DFT-r2SCAN predicts that Ba3Ca4 (I4/mmm) has a mean atomic volume of 53 Å3/atom. DFT-r2SCAN gives AgAu2Zn2 (P4/mbm) a formation energy of -0.2 eV per atom. r²SCAN+rVV10 gives Sn-119 Mossbauer data on InSnSb (Cm) a mean isomer shift δ with respect to CaSnO3 or SnO2 of 2.57 mm/s. DFT-r2SCAN gives LiCdZn2F8 (C2/m) a Cd 4d orbital occupancy per atom of 9.9, a cadmium 4d band centre (filled states only, Fermi level at zero) of -5.18 eV, a Zn 3d orbital occupancy per atom of 9.8, a zinc 3d band centre (filled states only, Fermi level at zero) of -3.78 eV, a F 2p orbital occupancy per atom of 5.7 and a fluorine 2p band centre (filled states only, Fermi level at zero) of -2.27 eV.